Computed values

Compound; Symmetry; System; Method; Remark; Result
KCN; Pmmn; +6.75% shear strain between [001] and [100]; DFT (PBEsol); -; "E(ε) − E(0) 2.160 meV per atom; shear stress 0.494 GPa"
CuBa4LiC2O10; I-42m, no. 121; uniaxial [100] strain of -0.75%; HSE06 hybrid DFT; -; "theoretical E_g^dir 3.463 eV; E(ε) − E(0) 0.309 meV per atom; uniaxial stress σ (positive in tension) -0.943 GPa"
Mg3SeS2; Cmcm; -; PET-OMAD-S (machine-learned potential); -; heat of formation -1.39 eV/atom
Heusler TiCo2Al; Fm-3m; +3.6% biaxial strain in the (001) plane; PBEsol+DMFT; -; "largest local d moment surviving at long times in the paramagnet 0.372 μB; maximum equal-time d-shell moment 1.585 μB; quasiparticle mass enhancement factor m*/m_b 1.761"
ZrSr4Ba2O8; I4/mmm, no. 139; -; DFT (PBEsol); -; "orientationally averaged effective hole mass (harmonic average) 0.827 m_e; Hill shear modulus 50.01 GPa; polycrystalline Young's modulus (Hill) 126.1 GPa; ω_max(Γ) of the simulation cell 557.1 cm⁻¹; ΔH_mix relative to Sr6ZrO8 (Fm-3m) and Ba6ZrO8 (Fm-3m) 32.12 meV per atom; Poisson's ratio (Voigt–Reuss–Hill average) 0.261"
CsI2; C2/m; -; r2SCAN meta-GGA; -; mean atomic volume 55.7 Å3/atom
Al3PAsSb; P3m1, no. 156; -; M11-L; doubtful; m_e* 0.46 m_e
PtMn2W; P4/mmm, no. 123; -; DFT-LDA; -; magnetization M 0.35 μB per atom
Al3PdAg2Zr3; P-62m, no. 189; -; SevenNet-l3i5 (machine-learned potential); -; lowest optical phonon frequency at Γ (imaginary shown as negative) 76.71 cm⁻¹
AuPd2Zr; Fmmm, no. 69; -; r2SCAN+D3(BJ); -; mean atomic volume 16.4 Å3/atom
Al3Rh; Cmcm, no. 63; -; PET-OMAD-S (machine-learned potential); without LO-TO splitting; highest-frequency Γ mode without LO–TO splitting 386 cm⁻¹
NaCsAsH; P3m1, no. 156; -; r2SCAN meta-GGA; -; heat of formation -0.47 eV/atom
MnCu2SiSe2Te2; Fmm2, no. 42; -; PET-OMat-S+D3(BJ) (machine-learned potential); -; lowest optical phonon frequency at Γ (imaginary shown as negative) 38.04 cm⁻¹
Au3BaSi; I4mm, no. 107; -; SevenNet-l3i5 (machine-learned potential); -; "Hill shear modulus 19.37 GPa; polycrystalline Young's modulus (Hill) 52.81 GPa; C11 96.84 GPa; C12 32.81 GPa; C13 58.11 GPa; C33 93.28 GPa"
NiTlF6; R-3, no. 148; -; PET-OMat-S (machine-learned potential); -; bulk elastic modulus 31 GPa
TiTa2HfN2; Pm, no. 6; -; optB88-vdW; -; mean atomic volume 13.5 Å3/atom